the reaction SiH3OC(CH3)(CHC(CH3)(O))* → SiH2OC(CH3)(CHC(CH3)(O))* + H* on Ni(111) was studied in r2SCAN+rVV10//rev-vdW-DF2 (remark: not checked against measurements; a lower, chelated state may have been missed), where its surface reaction energy ΔE, each adsorbate in its own cell equals -2.71 eV.